Computed values

Calculations on HF-mediated Ta–O bond scission in the Ta2O5 model cluster TaO(OH)2-OTaO(OH)2 in water (2 additional explicit waters, etchant concentration 1 mol/L, via initial coordination of the entering group to the metal) with ωB97M-V/SMD//B3LYP-D4 (remark: this method missed its lab check; includes the metal's uptake of water; the metal may hold too few waters; forms with a further bridge, which can be much lower, were left out) yield a complexation free energy at 25 °C (reactant complex minus separated reactants) of -36.0 kJ mol⁻¹, a relative free energy of the pre-cleavage intermediate carrying a new non-aqua ligand on the metal (25 °C, sum of isolated reactants set to zero) of -99.1 kJ mol⁻¹ and a ΔG of the product complex vs. separated reactants (25 °C) of -54.9 kJ mol⁻¹. With PBE0-D3(BJ)/SMD//B3LYP-D4, we obtain for NH3-assisted hydrolysis of the Si–Ge bond in the SiGe cluster model SiH(OH)2-GeH3 in aqueous solution (3 additional explicit H₂O, etchant at 1 mol L⁻¹, associative reaction path) (remark: this method missed its lab check; ωB97M-V's barriers for Ge and SiGe are far above those from measured etch rates) a largest free energy barrier at 25 °C measured from the reactants or any preceding minimum of 48.9 kJ mol⁻¹ and a log10(k_Eyring/s⁻¹) per bond at 25 °C with 1 mol/L etchant of 4.2. With r2SCAN, we obtain for Mg at the Cu Σ11 (332) symmetric tilt GB with [1-10] tilt axis (fcc) (Γ = 1/1.20 atoms/nm²) (remark: only its sign was checked against measurements) a change in Griffith work of interfacial separation per solute atom (Rice-Wang, negative if embrittling), solute kept at the site where cleavage finds it of -0.22 eV and a change in the Griffith work of interfacial separation due to the solute (solute left at the site where cleavage finds it) of -0.03 J m⁻². With r2SCAN, we obtain for an O atom (bonded to 3 In and 1 Zn; 3.27 Å from the defect) at interstitial H (charge -1; as a hydroxyl; nearest metals In at 2.3 Å, Zn at 2.5 Å, In at 2.5 Å, In at 2.7 Å and Zn at 3.0 Å) in amorphous In-Ga-Zn oxide (In:Ga:Zn = 5:1:3) (remark: not checked against measurements; a learned potential made the glass; metals trap two of the electrons, and in HSE06 such forms are almost never as stable as charge +1; includes a lasting rearrangement of the glass; without the cell's charged background, about 0.2 eV higher per unit of positive charge; with the core hole its sign may differ) an initial-state O 1s binding energy relative to the average for oxygen in the defect-free film of 0.75 eV and an initial-state ΔBE(O 1s) vs. the same atom without the defect of 0.11 eV. Calculations on H diffusion away from the bulk at the Si-terminated PtSi(011) surface (axes b < a < c, the most weakly bound atom of an adsorbed layer of 10.1 H atoms/nm² (8 per cell), with the others left on the surface, from its most stable site 2.37 to 4.73 Å deep to that up to 2.37 Å deep) with BEEF-vdW on rescaled rev-vdW-DF2 geometries (remark: not checked against measurements) yield a ZPE-uncorrected overall barrier of 0.21 eV. Calculations on Mo at the In position in bixbyite In2O3 (charge +2, spin 1/2, on the In site with 6 O at a mean 2.19 Å, about C2 symmetry, nucleus: In with 6 O at 2.11 to 2.29 Å, 3.39 Å from the atom with the most spin, mean of 2 alike) with r²SCAN on HSE06 geometries (remark: the isotropic part lacks core polarization) yield a ¹¹⁵In isotropic hyperfine constant of 274 MHz and an anisotropic ¹¹⁵In hyperfine interaction constant b (A∥ = a + 2b) of 5.28 MHz. Calculations on the reaction SiH(NMe2)3 → SiH(NMe2)2* + NMe2* (dissociative adsorption) on bare α-Al2O3(0001) (lateral cell size 1.37 nm²) with r²SCAN+rVV10 (remark: charges from the smooth valence density) yield a QTAIM charge on the reacting O atom at the transition state of -1.61 e, a QTAIM charge on the reacting Al atom at the transition state of 2.46 e, a QTAIM charge on the reacting Si atom at the transition state of 2.88 e and a QTAIM charge on the reacting N atom at the transition state of -1.55 e. Calculations on the ligand transfer F* + AlCl(CH3)2 → Cl* + AlF(CH3)2, which hands Cl to a top Hf atom (originally bonded to 6 F) on amorphous HfOF2 (1.39 nm² cell) with r²SCAN+rVV10 (remark: this method missed its lab check on barriers; a lower path may exist; one site of one small amorphous model; the barrier may be largely the molecule's release from another site) yield a reaction barrier with respect to the adsorbed reactant of 1.05 eV, a ΔETS (relative to the separated reactants) of -0.96 eV, a reverse barrier from the adsorbed products of 1.21 eV and an overall energy barrier, desorption included (largest energy rise from any state to any later state) of 2.22 eV. Calculations on one Ne atom on free-standing graphene with a divacancy whose 4 rim atoms each carry one H with r²SCAN+rVV10 (remark: r2SCAN+rVV10 missed its lab check on the few such cases measured) yield a potential energy at the permeation saddle point relative to infinite gas–sheet separation of 3.25 eV, a physisorption binding energy Eb (negative for a bound state) of -0.072 eV and a translocation barrier measured from the physisorption minimum of 3.32 eV. Calculations on the bcc Mo(110) / Ca-terminated CrB-type CaSi(010) junction (stack order bottom → top, 15:6 coincidence-lattice match, strained by at most 0.5%, twist angle 19° between consecutive crystals' close-packed rows) with r2SCAN (remark: an idealized interface; a layer is distorted or partly rebuilt; a lower structure may exist) yield an areal Bader charge density of the bottom Mo of -0.8 e/nm² and an upper-CaSi net Bader charge per unit area of 0.8 e/nm². Calculations on the band of the bend of SiH bonded to Ge and two Si (2 modes per cell) at the reacting site after the step SiH3CH3(g) → SiH2CH3* + H* (at the two atoms of one dimer (bare Si and bare Ge)) on adsorbate-free Si(001)-(2x1) (A_cell = 2.4 nm²) with rev-vdW-DF2 (remark: not checked against measurements; the product may have lower forms) yield an IIR per cell (E ⊥ surface) of 0.4 km/mol. With r²SCAN+rVV10, we obtain for the reaction Si-O + NH3 → Si-NH2 + H-O of one molecule with one Si-O bond in low-density amorphous SiO2 (in the product state after cleavage of one typical Si–O bond (length 1.61 Å, Si–O–Si angle 146°, Si center bound to 4 O, departing O to 2 Si)) (remark: the glass is a bond-switching model) a net charge on the attacked Si by Bader partitioning of 3.22 e, a net Bader charge on the departing O of -1.48 e, an AIM charge on the nitrogen atom from the reactant molecule of -1.64 e and a Bader effective charge of the H atom that undergoes transfer of 0.68 e. With RPBE//r²SCAN+rVV10, we obtain for the reaction SnCl2(g) + H* → SnHCl2* (insertion in a surface bond) at a surface Sn atom next to Ge on Ge(001) surface with a 2×1 surface unit cell and H termination (lateral cell area of 2.56 nm²) (remark: not checked against measurements) an activation energy with respect to the adsorbed reactant of 0.97 eV, an energy of the transition state above the separated reactants of 1.11 eV, a reverse activation energy of 1.14 eV and an overall activation energy, largest rise from any state to a later one of 1.11 eV. Calculations on the etch step (*Ge)SiI3 + HF(g) → *GeH + SiI3F(g) (HF breaking the last Si-Ge back bond) on hydrogen-terminated germanium (111) with one Ge-H bond per top-layer atom (1.25 nm² slab model) with r²SCAN+rVV10 (remark: its k-points omit Γ, so the gap may be too wide) yield a slab HOMO energy vs. vacuum before the reaction step of -4.91 eV, an energy of the lowest unoccupied state of the initial slab, referenced to vacuum of -3.42 eV and a highest occupied energy level of the slab relative to vacuum after the reaction step and removal of any gaseous product of -4.69 eV. With r²SCAN+rVV10, we obtain for a neutral Sb atom on Si's site in hydrogen-covered Si(001) (2×1 reconstruction, lateral strain +1.5%) (lateral cell size 2.44 nm²) (remark: this method missed its lab check; a state is metallic, and so sensitive to the k-mesh) a layer-9-to-layer-6 segregation energy, negative for favourable segregation of -0.02 eV and a segregation energy from the ninth atomic layer to the top atomic layer, with that site's H gone to the gas as ½ H2 (negative if favourable) of -1.16 eV. With optB88-vdW//rev-vdW-DF2, we obtain for the dissociation of adsorbed Al(CH3CH(CH2)CH3)(CH2CHCH2) into adsorbed Al(CH3CH(CH2)CH3) and CH2CHCH2 on Al-terminated Ni2Al3(10-11) (remark: this method puts whole depositions too far uphill) a reaction energy for separately adsorbed reactants and products of -0.69 eV. With r²SCAN+rVV10//rev-vdW-DF2, we obtain for the reaction CH3OH* → CH2OH* + H* on Mo(321) precovered with 2.4 (Cp) per nm² (1.67 nm² cell) (remark: not checked against measurements; the layer has a lower arrangement that the search missed) a reaction energy for separately adsorbed reactants and products of -0.44 eV. With r²SCAN+rVV10//rev-vdW-DF2, we obtain for the reaction SiH2Cl2* → SiHCl2* + H* on Si-terminated IrSi(011) (axes b < a < c) precovered with 5.1 F per nm² (lateral cell area: 1.57 nm²) (remark: the same calculation in rev-vdW-DF2 missed its lab check on clean surfaces' barriers) an activation energy of the reverse reaction from the separately adsorbed products of 1.70 eV. With DD-PBE0 on HSE06 geometries, we obtain for the W–Ba complex (W_Hf–Ba_Hf) in m-HfO2 (defect charge +1, electron spin 1/2, point symmetry ~C1) (remark: a lower, rearranged state exists) an integrated spin density summed over all Ba sites of 0.02 electrons, an integrated spin density summed over all Hf sites of -0.03 electrons, an integrated spin density summed over all O sites of 1.01 electrons and an integrated spin density summed over all W sites of 0.00 electrons. Calculations on a Si atom (bonded to 4 Cl, and to F of the surface) of intact adsorbed SiCl4 on F/AlN(0001) at θ = 0.75 F per surface Al (at a coverage of 1.00/nm²) with r²SCAN on r²SCAN+rVV10 geometries (remark: the slab has an unscreened polarization field; at best metastable, as a reacted form is lower; a bond of the surface opens) yield a ground-state q_Bader(Si) of 2.91 e, a final-state Bader charge of Si, including the core-hole charge of 2.30 e and an adsorbate's uptake of Bader electrons in response to core ionisation (overstates the charge transfer) of 0.28. Calculations on SiH3 adsorbed on a MnP-type RhSi(011) slab (axes b < a < c), Si-terminated and precovered with 15.2 Si per nm² (lateral cell area: 1.58 nm²) with rev-vdW-DF2 yield a shortest adsorbate-surface Si-Si bond length of 2.35 angstrom and a longest Si-H bond length in the adsorbate of 1.50 angstrom. With r²SCAN+rVV10, we obtain for a polar o-phase (Pca21) HfO2 (010) film with 6 layers of metal ions and vacuum on both sides (c-axis polarization, clean 2×1 cell, 2 substitutional Y on Hf and 1 O vacancy per 53 Å² cell, dopants at mid-thickness) (remark: not checked against measurements; includes the doped film's leaving its phase; the k-mesh can miss a band edge) an ionization potential, face with the higher vacuum level before doping of 7.85 eV, an IE on the side of the slab with the lower vacuum level before doping of 8.20 eV, a χ, face with the higher vacuum level pre-doping of 3.91 eV, an EA of the face with the lower vacuum level before doping of 4.26 eV and a calculated Eg (counting any surface states) of 3.9 eV. Calculations on gaseous PtCl4 (name: platinum tetrachloride) with G0W0@ωB97X-D3(BJ)//ωB97X-D3(BJ) (remark: not checked against measurements) yield a binding energy of the occupied level numbered 19 from the HOMO, degenerate sets counted once of 25.2 eV, a binding energy of the occupied level numbered 20 from the HOMO, degenerate sets counted once of 25.3 eV and a binding energy of the occupied level numbered 21 from the HOMO, degenerate sets counted once of 26.0 eV. Calculations on the recoil ejection of Br from the surface of β-Si3N4(0001) with 6.0 NH2 and 6.0 NH per nm², then modified (NH2 replaced by Br: 0.7 per nm²) (T = 0 K, cell area A = 1.50 nm², outward recoil ⊥ surface, Br bound to 1 surface Si, height −0.28 Å relative to the topmost atom) with r2SCAN (remark: not checked against measurements) yield an unrelaxed removal energy of neutral Br (all atoms fixed) of 4.36 eV. With HSE06 on r²SCAN geometries, we obtain for an O atom (bonded to 1 In and 2 Ga; to 2 In and 2 Ga without the defect; 3.08 Å from the defect) at an O vacancy holding one H (charge -1; as H on metal; the missing O was bonded to 1 In and 2 Zn; nearest metals Zn at 1.7 Å, Zn at 1.9 Å, In at 2.3 Å, Ga at 3.3 Å and Ga at 3.7 Å) in a-InGaZnO (In:Ga:Zn = 1:2:1) (remark: such values missed their lab check; a learned potential made the glass; metals trap two of the electrons, and in HSE06 such forms are almost never as stable as charge +1) an electric quadrupole coupling constant C_Q of the O-17 nucleus of 3.93 MHz. Calculations on CH2CCHCCH adsorbed on Ir(100) with optB88-vdW//rev-vdW-DF2 (remark: the same calculation in rev-vdW-DF2 missed its lab check on binding energies) yield a harmonic Gibbs free energy of adsorption at 10 Pa and 200 °C of -3.90 eV, a harmonic Gibbs free energy of adsorption at 10 Pa and 300 °C of -3.56 eV and a harmonic Gibbs free energy of adsorption at 10 Pa and 400 °C of -3.23 eV. Calculations on F hopping between interstitial positions in ZrB2 [#191] with r²SCAN+rVV10 on rescaled r²SCAN geometries (remark: not checked against measurements) yield a diffusion barrier in the (001) plane without zero-point correction of 1.32 eV and a diffusion barrier in the (001) plane with r2SCAN zero-point correction of 1.30 eV. With HSE06, we obtain for oxygen vacancy (V_O) in the vicinity of the HfO2/GaAs(110) interface (0.8 Å into the amorphous HfO2 from interface 1, the upper (110) face of GaAs against HfO2, at a site bonded to 1 Ga + 2 Hf) (remark: one site in one model) a net spin magnetic moment in charge state -1 of 1 Bohr magnetons, a d_min(Ga-Hf) across the vacancy, q = -1 of 3.00 angstrom and a largest local magnetic moment by Hirshfeld analysis, on Ga, charge state -1 of 0.27 Bohr magnetons. With ωB97M-V//ωB97X-D3(BJ), we obtain for the gas-phase dissociation Fe(C2Me2)(CO)4 → Fe(C2Me2)(CO)3 + CO (C2Me2: 2-butyne) (remark: not checked against measurements) a D_0 of 0.62 eV. With HSE06, we obtain for N_O near the a-HfO2/a-In3GaZn2O8 interface (0.5 Å into the amorphous In3GaZn2O8 from interface 1, at a site bonded to 1 Ga + 1 Hf + 1 Zn, Fermi level at the VBM of amorphous In3GaZn2O8, against N2 molecules and O2 molecules) (remark: one site in one model; not checked against measurements) an E^f (q = +1) of 3.68 eV and an E^f (q = 0) of 4.95 eV. Calculations on lone scandium atom on a free-standing one-layer 1H-WS2 membrane with a top-side S vacancy dimer (at the saddle point for penetration through the sheet) with r²SCAN+rVV10 yield a h above the central plane of the sheet of 0.46 angstrom, a Bader partial charge of scandium of 1.35 e, a Hirshfeld spin population of Sc, N↑ − N↓ of 0.23 Bohr magnetons, a total spin moment M_tot of 1 Bohr magnetons, a shortest scandium–tungsten distance of 2.47 angstrom and a shortest scandium–sulfur distance of 2.48 angstrom. With transition-state theory on RPBE with r²SCAN+rVV10's prefactor, we obtain for a single Zr adatom at an A step (with a square microfacet) of Re(0001) (remark: the same calculation in r2SCAN+rVV10 missed its lab check on barriers; only a scale, as the barrier is under 3 kT) a rate constant k(250 °C) per path for terrace hops of 1.3e+11 s⁻¹ and a rate constant k(400 °C) per path for terrace hops of 2.3e+11 s⁻¹.